First-principles data

Within HSE06 + transition-state theory with a kT/h prefactor, missing O atom near the interface of amorphous Al2O3 with amorphous In3GaZn2O8 (5.1 Å into the amorphous Al2O3 from interface 2, total charge +1, reaction: H in the O vacancy → the vacancy + H on a nearby anion) (remark: one path at one site in one model; not checked against measurements) is found to have a log10 k_f (k_f in s⁻¹, ZPE-corrected) at 125 °C of -14.1, a log10 k_f (k_f in s⁻¹, ZPE-corrected) at 400 °C of -2.8, a log10 k_−1 (k_−1 in s⁻¹, reverse step, ZPE-corrected) at 125 °C of 5.2 and a log10 k_−1 (k_−1 in s⁻¹, reverse step, ZPE-corrected) at 400 °C of 8.6.

Within r2SCAN+rVV10 + transition-state theory with a kT/h prefactor, a C dangling bond (three Si back bonds) near the interface of SiO2 with the polar faces of 4H-SiC (0.8 Å into the 4H-SiC from interface 2, the C face, (000-1), of 4H-SiC against SiO2, total charge 0, reaction: C-H + H2O → C-OH + H2) (remark: one path at one site in one model; not checked against measurements) is found to have a log10 k_f (k_f in s⁻¹, ZPE-corrected) at 125 °C of -37.4, a log10 k_f (k_f in s⁻¹, ZPE-corrected) at 400 °C of -16.6, a log10 k_−1 (k_−1 in s⁻¹, reverse step, ZPE-corrected) at 125 °C of -10.6 and a log10 k_−1 (k_−1 in s⁻¹, reverse step, ZPE-corrected) at 400 °C of -0.8.

Within HSE06 + transition-state theory with a kT/h prefactor, a near-interface dangling-bond defect on a Si atom bonded to three O atoms, in SiO2 on (001) silicon (model 3) (3.6 Å into the amorphous SiO2 from interface 2, total charge 0, reaction: Si• + H2 → Si-H + H) (remark: one path at one site in one model; this method missed its lab check) is found to have a log10 k_f (k_f in s⁻¹, ZPE-corrected) at 125 °C of 8.6 and a log10 k_f (k_f in s⁻¹, ZPE-corrected) at 400 °C of 10.6.

Within HISS + transition-state theory with a kT/h prefactor, an interfacial Si dangling bond with two Si and one O neighbours at SiO2 on Si0.75Ge0.25(001) coherently strained to Si (0.7 Å into the Si0.75Ge0.25 from interface 2, total charge -1, reaction: Si-H + H in a bond of the channel → bare Si + H2) (remark: one path at one site in one model; the bonds that change differ from those named; the same calculation in HSE06 missed its lab check) is found to have a log10 k_f (k_f in s⁻¹, ZPE-corrected) at 125 °C of -1.0 and a log10 k_f (k_f in s⁻¹, ZPE-corrected) at 400 °C of 4.9.

Within HSE06 + transition-state theory with a kT/h prefactor, intact Zn–O bond near the amorphous SiO2/amorphous InGaZnO4 interface (0.6 Å into the amorphous SiO2 from interface 1, total charge 0, reaction: Zn-O + H2 → Zn-H + H-O) (remark: one path at one site in one model; the bonds that change differ from those named; not checked against measurements) is found to have a log10 k_f (k_f in s⁻¹, ZPE-corrected) at 125 °C of -19.4, a log10 k_f (k_f in s⁻¹, ZPE-corrected) at 400 °C of -6.0, a log10 k_−1 (k_−1 in s⁻¹, reverse step, ZPE-corrected) at 125 °C of 9.1 and a log10 k_−1 (k_−1 in s⁻¹, reverse step, ZPE-corrected) at 400 °C of 10.9.

Within RPBE + transition-state theory with a kT/h prefactor, a Si dangling bond (backed by three Si) near the interface of HfSiO4 on Si(001) (0.6 Å into the Si from interface 1, the upper (001) face of Si against HfSiO4, total charge 0, reaction: Si• + HF → Si-F + H) (remark: one path at one site in one model; the released atom ends up bonded, not free; more than one step, with one saddle converged; not checked against measurements) is found to have a log10 k_f (k_f in s⁻¹, ZPE-corrected) at 125 °C of -0.2, a log10 k_f (k_f in s⁻¹, ZPE-corrected) at 400 °C of 5.4, a log10 k_−1 (k_−1 in s⁻¹, reverse step, ZPE-corrected) at 125 °C of 8.1 and a log10 k_−1 (k_−1 in s⁻¹, reverse step, ZPE-corrected) at 400 °C of 10.3.

Within HSE06 + transition-state theory with a kT/h prefactor, a regular Si-O bond near the interface of monoclinic HfO2(001) on amorphous SiO2 (0.6 Å into the amorphous SiO2 from interface 1, total charge 0, reaction: Si-O + H2O → Si-OH + H-O) (remark: one path at one site in one model; the bonds that change differ from those named; not checked against measurements) is found to have a log10 k_f (k_f in s⁻¹, ZPE-corrected) at 125 °C of -5.5, a log10 k_f (k_f in s⁻¹, ZPE-corrected) at 400 °C of 2.3, a log10 k_−1 (k_−1 in s⁻¹, reverse step, ZPE-corrected) at 125 °C of -4.6 and a log10 k_−1 (k_−1 in s⁻¹, reverse step, ZPE-corrected) at 400 °C of 2.8.

missing O atom near the interface of amorphous HfO2 with amorphous In2O3 (2.6 Å into the amorphous In2O3 from interface 2, total charge +1, reaction: H in the O vacancy → the vacancy + H on a nearby anion) was studied in HISS + transition-state theory with a kT/h prefactor (remark: one path at one site in one model; may include a change elsewhere in the stack; not checked against measurements), where its log10 k_f (k_f in s⁻¹, ZPE-corrected) at 125 °C equals -7.4 and its log10 k_f (k_f in s⁻¹, ZPE-corrected) at 400 °C equals 1.1.

silicon dangling bond backed by one germanium, one oxygen and one silicon atom near the interface of HfO2/SiO2 on Si0.75Ge0.25(001) strained to the silicon lattice (0.6 Å into the Si0.75Ge0.25 from interface 1, the upper (001) face of Si0.75Ge0.25 against SiO2, total charge 0, reaction: Si• + H2 → Si-H + H) was studied in r2SCAN+rVV10 + transition-state theory with a kT/h prefactor (remark: one path at one site in one model; the released atom ends up bonded, not free; the same calculation in HSE06 missed its lab check), where its log10 k_f (k_f in s⁻¹, ZPE-corrected) at 125 °C equals 4.1 and its log10 k_f (k_f in s⁻¹, ZPE-corrected) at 400 °C equals 7.9.

a near-interface Si dangling bond with three Si back-bonds at Si2N2O/Si(001) (1.0 Å into the Si from interface 2, total charge 0, reaction: Si-H + H2O → Si-OH + H2) was studied in HISS + transition-state theory with a kT/h prefactor (remark: one path at one site in one model; not checked against measurements), where its log10 k_f (k_f in s⁻¹, ZPE-corrected) at 125 °C equals -3.7, its log10 k_f (k_f in s⁻¹, ZPE-corrected) at 400 °C equals 3.3, its log10 k_−1 (k_−1 in s⁻¹, reverse step, ZPE-corrected) at 125 °C equals -4.2 and its log10 k_−1 (k_−1 in s⁻¹, reverse step, ZPE-corrected) at 400 °C equals 3.0.

a •N≡Si2Ga center near the Si3N4 interface with polar GaN surfaces (1.5 Å into the amorphous Si3N4 from interface 1, the Ga face, (0001), of GaN against Si3N4, total charge 0, reaction: N-H + H′2 → N-H′ + HH′) was studied in HISS + transition-state theory with a kT/h prefactor (remark: one path at one site in one model; not checked against measurements), where its log10 k_f (k_f in s⁻¹, ZPE-corrected) at 125 °C equals -5.8, its log10 k_f (k_f in s⁻¹, ZPE-corrected) at 400 °C equals 2.1, its log10 k_−1 (k_−1 in s⁻¹, reverse step, ZPE-corrected) at 125 °C equals -5.8 and its log10 k_−1 (k_−1 in s⁻¹, reverse step, ZPE-corrected) at 400 °C equals 2.1.

Within RPBE + transition-state theory with a kT/h prefactor, an O vacancy near the interface of Al2O3 on GaN(0001) (0.8 Å into the amorphous Al2O3 from interface 1, the Ga face, (0001), of GaN against Al2O3, total charge 0, reaction: the O vacancy + H2 → 2 H on its cations) (remark: one path at one site in one model; not checked against measurements) is found to have a log10 k_f (k_f in s⁻¹, ZPE-corrected) at 125 °C of -2.3, a log10 k_f (k_f in s⁻¹, ZPE-corrected) at 400 °C of 4.2, a log10 k_−1 (k_−1 in s⁻¹, reverse step, ZPE-corrected) at 125 °C of -10.9 and a log10 k_−1 (k_−1 in s⁻¹, reverse step, ZPE-corrected) at 400 °C of -0.9.

Within HISS + transition-state theory with a kT/h prefactor, intact In–O bond near the amorphous Al2O3/amorphous InGaZn4O7 interface (2.0 Å into the amorphous InGaZn4O7 from interface 2, total charge 0, reaction: In-O + H2 → In-H + H-O) (remark: one path at one site in one model; not checked against measurements) is found to have a log10 k_f (k_f in s⁻¹, ZPE-corrected) at 125 °C of 5.1, a log10 k_f (k_f in s⁻¹, ZPE-corrected) at 400 °C of 8.5, a log10 k_−1 (k_−1 in s⁻¹, reverse step, ZPE-corrected) at 125 °C of 4.9 and a log10 k_−1 (k_−1 in s⁻¹, reverse step, ZPE-corrected) at 400 °C of 8.4.

an O vacancy near the interface of amorphous Al2O3 on amorphous InGa3Zn2O8 (0.7 Å into the amorphous Al2O3 from interface 1, total charge 0, reaction: the O vacancy + H2 → 2 H on its cations) was studied in r2SCAN+rVV10 + transition-state theory with a kT/h prefactor (remark: one path at one site in one model; the reactants have a lower arrangement; not checked against measurements), where its log10 k_f (k_f in s⁻¹, ZPE-corrected) at 125 °C equals 9.5 and its log10 k_f (k_f in s⁻¹, ZPE-corrected) at 400 °C equals 11.1.

dangling bond on a germanium atom with two Ge and one O nearest neighbors, in the vicinity of the GeO2/Ge(001) interface (0.9 Å into the Ge from interface 1, total charge 0, reaction: Ge-H → H in one of that atom's back bonds) was studied in HISS + transition-state theory with a kT/h prefactor (remark: one path at one site in one model; the bonds that change differ from those named; not checked against measurements), where its log10 k_f (k_f in s⁻¹, ZPE-corrected) at 125 °C equals -6.9, its log10 k_f (k_f in s⁻¹, ZPE-corrected) at 400 °C equals 1.4, its log10 k_−1 (k_−1 in s⁻¹, reverse step, ZPE-corrected) at 125 °C equals 4.3 and its log10 k_−1 (k_−1 in s⁻¹, reverse step, ZPE-corrected) at 400 °C equals 8.1.

a Ga dangling bond (backed by two As and one O) near the interface of Al2O3 on cation-terminated In0.5Ga0.5As(001) (0.5 Å into the In0.5Ga0.5As from interface 1, the upper cation-terminated (001) face of In0.5Ga0.5As against Al2O3, total charge -1, reaction: Ga-H + H in a bond of the channel → bare Ga + H2) was studied in HISS + transition-state theory with a kT/h prefactor (remark: one path at one site in one model; the bonds that change differ from those named; not checked against measurements), where its log10 k_f (k_f in s⁻¹, ZPE-corrected) at 125 °C equals 3.8, its log10 k_f (k_f in s⁻¹, ZPE-corrected) at 400 °C equals 7.8, its log10 k_−1 (k_−1 in s⁻¹, reverse step, ZPE-corrected) at 125 °C equals 8.2 and its log10 k_−1 (k_−1 in s⁻¹, reverse step, ZPE-corrected) at 400 °C equals 10.3.